PBEsol with spin–orbit coupling predicts that rocksalt HfN has a bulk resistivity at room temperature of 11.0 μΩ·cm. Experimentally, it has a resistivity of 33 μΩ cm (fcc).
DFT (PBEsol) predicts that GdZnSn$_2$ (P4/nmm, No. 129) has a bulk resistivity at room temperature of 32.0 μΩ·cm.
PBEsol with spin–orbit coupling predicts that ThNiIn (P$\bar{6}$2m, No. 189) has a bulk resistivity at room temperature of 59.0 μΩ·cm.
DFT (r2SCAN) gives Sc2Zr2N3 (C2/m) a bulk resistivity at room temperature of 39.0 μΩ·cm.
PBEsol with spin–orbit coupling gives Ba4PtGa3 (Pmm2) a bulk resistivity at room temperature of 200.0 μΩ·cm.
DFT (r2SCAN) predicts that CsCl-type YMg has a bulk resistivity at room temperature of 31.0 μΩ·cm.
DFT (r2SCAN) predicts that ullmannite-type PdSbS (P213) has a bulk resistivity at room temperature of 47.0 μΩ·cm.
DFT (r2SCAN) predicts that MAX-phase Ta$_2$GaC has a bulk resistivity at room temperature of 19.0 μΩ·cm.